Calculated properties

When the (010) surface of NbV2C [Cmcm] (4.4 Å film) is calculated with vdW-DF3-opt1 (remark: doubtful: it includes the strain energy of another functional's geometry), the γ_surf is 3.08 J/m2.

We ran AM05 on Pd2InO4 [I4_1/a, No. 88] and found that its density of states N(E) averaged over approximately E_F ± 0.4 eV is 0.371 states/eV per atom.

We ran DFT (PBEsol) on TaV2Ni [Ama2, No. 40] and found that its volume per atom is 13.5 A^3/atom.

When MgCdSSe [Cm, No. 8] is calculated with r2SCAN+D4, the directional harmonic mean hole mass ⟨1/m_h*⟩⁻¹ is 0.623 m0.

When Bi substituting for Mo (BiMo) (3-fold site) in HfMoCN [P31m, No. 157] (on 1 of 9 sublattice sites) is calculated with hybrid DFT (HSE06), the ΔE_sub is 2.29 eV.

When Fe substituting for vanadium (Fe_V) (site 4 of 4) in V15Ru [Pm-3m, No. 221] (on 1 of 30 sublattice sites) is calculated with hybrid DFT (HSE06) (remark: doubtful: it includes the strain energy of another functional's geometry), the ΔE_sub is 0.51 eV.

When the (100) surface of beta-PtO2 [Pnnm] (6.7 Å film) is calculated with DFT (PBEsol), the γ_surf is 1.72 J/m2.

We ran DFT (r2SCAN) on Sr substituting for Ba (14-fold site) in Ba5Ga5Sn [P-6m2] (1 in 15) and found that its cell length a is 6.023 Å, its lattice parameter c is 10.85 Å, its mean dopant-site bond length (CN = 14) is 3.546 Å and its relative variation of the volume per atom is -0.818 %.

We ran optB86b-vdW on LaNiSiN [P4/nmm, No. 129] and found that its density of states N(E) averaged over approximately E_F ± 0.2 eV is 0.489 states/eV per atom.

We ran DFT (PBEsol) on a (110) film of BaPdS2 (about 11 Å thick, with Ca for the outermost Ba) and found that its electron affinity χ is 3.77 eV.

We ran DFT (PBEsol) on Tl substituting for Al (TlAl) in β-Mn-type Mo3Al2C (on 1 of 8 sublattice sites) and found that its density of states N(E) averaged over approximately E_F ± 0.4 eV is 0.654 states/eV per atom.

We ran PET-OMAD-S (machine-learned potential) on Ta3Ir2PdGaIn2 [Amm2, No. 38] and found that its volume per atom is 16.4 A^3/atom.

We ran PET-OMat-S (machine-learned potential) on the (100) surface plane of Zr8Cu [I4/mmm, No. 139] (slab thickness = 14.2 Å) and found that its γ_surf is 1.66 J/m2.

When F substituting for N (FN) (site 1 of 2) in Zr3CN2 [P-6m2, No. 187] (on 1 of 12 sublattice sites) is calculated with DFT-LDA (remark: doubtful: it includes the strain energy of another functional's geometry), the ΔE_sub is -0.02 eV.

We ran DFT (PBEsol) on the (100) surface of BeHgZnS3 [Imm2] (3.7 Å film) and found that its γ_surf is 0.33 J/m2.

When the (10-10) surface plane of CaAg4ZnGa2 [R-3m, No. 166] (slab thickness = 6.4 Å) is calculated with HISS (remark: doubtful), the density of states N(E) averaged over approximately E_F ± 0.2 eV is 0.305 states/eV per atom.

We ran HSE12s on a neutral Zn-on-vanadium antisite (Zn_V) in VCuZn6 [P4/mmm, No. 123] (32-atom supercell) and found that its density of states N(E) averaged over approximately E_F ± 0.4 eV is 0.235 states/eV per atom, its spin polarization near E_F is 3.79 %, its total spin magnetic moment of the cell is 7.482 μ_B and its maximum site-projected spin moment is 2.560 μ_B.

When Nb2Rh3Zn [P4/mmm, No. 123] is calculated with MS0, the density of states N(E) averaged over approximately E_F ± 0.4 eV is 0.746 states/eV per atom.

We ran DFT (r2SCAN) on Se substituting for S (SeS) in Cd3STe2 [P3m1, No. 156] (on 1 of 4 sublattice sites) and found that its cell length a is 4.493 Å, its lattice parameter c is 11.01 Å, its mean dopant-site bond length (CN = 4) is 2.721 Å and its relative variation of the volume per atom is 0.989 %.

When Se substituting for Br (SeBr) in C2NH8Br [P2_1/m, No. 11] (on 1 of 4 sublattice sites) is calculated with r2SCAN+rVV10, the total spin magnetic moment of the cell is 1 μ_B and the maximum site-projected spin moment is 0.504 μ_B.

When ilmenite-type ZnSnO3 [R-3] is calculated with DFT (r2SCAN), the enthalpy of formation is -1.72 eV/atom.

We ran hybrid DFT (HSE06) on the (10-10) surface plane of Cd3SSeTe [P6_3mc, No. 186] (slab thickness = 3.8 Å) and found that its mean nearest-neighbour (NN) spacing is 2.554 Å, its z_max − z_min of the slab's atomic positions is 2.789 Å and its smallest interatomic separation is 2.460 Å.

We ran hybrid DFT (HSE06) on In substituting for Sn in La3Ag4Sn2Ge2 [C2/m] (1 in 6) and found that its ΔE_sub is 0.55 eV.

When a neutral Ta vacancy (VTa) in Hf2TaGe2 [P4/mbm, No. 127] (30-atom supercell) is calculated with DFT (r2SCAN), the density of states N(E) averaged over approximately E_F ± 0.4 eV is 0.433 states/eV per atom.

When La6Cu3Zn10In2Ga9 [P2, No. 3] (near configuration) is calculated with PET-MAD-S 1.6 (machine-learned potential), the energy change ΔE on forming the pair from isolated defects is 0.127 eV.

When Ti6CoNi2Pd3 [Cmmm, No. 65] is calculated with EAM (force field) (remark: doubtful: it relaxed to a cell whose proportions differ from the given one's by over 8%), the polycrystalline shear modulus in the Voigt-Reuss-Hill approximation is 30.88 GPa, the E_VRH is 85.71 GPa, the maximum phonon frequency at Γ (simulation cell) is 276.2 cm-1, the ΔH_mix relative to Ti2CoPd (P4/mmm) and Ti2NiPd (P4/mmm) is 0.521 meV per atom, the Poisson's ratio (Hill) is 0.388 and the longitudinal sound speed in the polycrystalline material is 4.896 km s⁻¹.

When NaAg3ZrSe2S2 [Cmm2, No. 35] is calculated with r2SCAN+rVV10, the volume per atom is 25.9 A^3/atom.

We ran r2SCAN+rVV10 on the (11-20) surface plane of CsNiBr3 (cesium nickel tribromide) [P6_3/mmc, No. 194] (slab thickness = 14.8 Å) (remark: doubtful: it includes the strain energy of another functional's geometry) and found that its γ_surf is 0.25 J/m2.

When ordered In0.25Al0.75As [P3m1, No. 156] is calculated with DFT (r2SCAN), the cell length a is 4.076 Å and the lattice parameter c is 13.44 Å.

When N substituting for S (NS) in K2Li2SSe [P4mm, No. 99] (on 1 of 4 sublattice sites) is calculated with DFT (r2SCAN), the ΔE_sub is 5.26 eV.

When H substituting for O (HO) (site 4 of 6) in P2WO8 [P-1, No. 2] (on 1 of 32 sublattice sites) is calculated with optB88-vdW (remark: doubtful: differences from other cells or methods may come from unequal k-meshes, smearings or other settings), the maximum site-projected spin moment is 0.049 μ_B.

We ran DFT-LDA on Fe12Co3Ni [Pm-3m, No. 221] and found that its density of states N(E) averaged over approximately E_F ± 0.4 eV is 1.031 states/eV per atom, its spin polarization near E_F is -14.06 %, its polycrystalline shear modulus in the Voigt-Reuss-Hill approximation is 106.7 GPa, its E_VRH is 277.0 GPa, its maximum phonon frequency at Γ (simulation cell) is 334.1 cm-1 and its maximum site-projected spin moment is 2.466 μ_B.